With DFT-r2SCAN, we obtain for orthorhombic NdNiIn4 (space group Cmcm) a Bader partial charge averaged over Nd sites of 1.39 e, a Bader partial charge averaged over Ni sites of -0.67 e and a Bader partial charge averaged over In sites of -0.18 e. With DFT-r2SCAN, we obtain for orthorhombic La2Ag2Au (space group Amm2) a Bader partial charge averaged over La sites of 1.45 e, a Bader partial charge averaged over Ag sites of -0.85 e and a Bader partial charge averaged over Au sites of -1.19 e. Calculations on rhombohedral KCeSeS (space group R3m) with r2SCAN+rVV10 yield a Bader partial charge averaged over K sites of 0.81 e, a Bader partial charge averaged over Ce sites of 1.84 e, a Bader partial charge averaged over Se sites of -1.30 e and a Bader partial charge averaged over S sites of -1.35 e. With DFT-r2SCAN, we obtain for tetragonal Au2Ga2Bi (space group I4/mmm) a Bader partial charge averaged over Au sites of -0.83 e, a Bader partial charge averaged over Ga sites of 0.56 e and a Bader partial charge averaged over Bi sites of 0.54 e.